When Ti2SnO6 in C2 is calculated with GW (G0W0 from PBE), the calculated band gap is 5.7 eV. We ran LDA on ordered SnS0.5Se1.5 in P-3m1 (constrained to the Mo2SSe3 lattice) (remark: doubtful) and found that its density of states within about 0.4 eV of the Fermi level is 0.588 states/eV per atom. When FeCoPt in P3m1 is calculated with LDA, the density of states within about 0.2 eV of the Fermi level is 1.220 states/eV per atom, the mean Fermi velocity is 2.680 10⁵ m/s, the spin polarisation near the Fermi level is -64.02 % and the largest spin moment on one atom is 2.648 μB. When Zr2CN in R-3m is calculated with PBEsol, the lattice constant a is 3.263 Å, the lattice constant c is 15.98 Å, the density is 7.052 g/cm³ and the mean distance to the nearest neighbour is 2.304 Å. When BaMnAsCl in Cm ((001) in-plane biaxial strain of +3.6%) is calculated with HSE06, the net magnetic moment is 0.0 μB/atom. When BaVOF4 in Fdd2 is calculated with PBE+U, the formation energy is -3.5 eV/atom. When ordered Ge0.5Si2.5N4 in I-4 ((001) in-plane biaxial strain of +3%) is calculated with PBE, the strain normal to the (001) plane is -3.047 %. We ran PET-MAD-S 1.6+D3(BJ) (machine-learned potential) on ZrSn3S4Se4 in P3m1 ((0001) in-plane biaxial strain of +2.4%) and found that its energy relative to the unstrained cell is 12.19 meV/atom and its mean in-plane stress, positive in tension is 3.241 GPa.